First-principles data

formula  symmetry  method  elastic stiffness constant C33 [GPa]  elastic stiffness constant C44 [GPa]  Poisson's ratio (Voigt–Reuss–Hill average)  v_L (polycrystal) [km s⁻¹]  S-wave velocity of the polycrystalline material [km s⁻¹]  elastic Debye temperature θ_D [K]
Ca3PdIn3Ge2  #189  PBEsol  100.8  52.35  0.234  4.436  2.615  306.1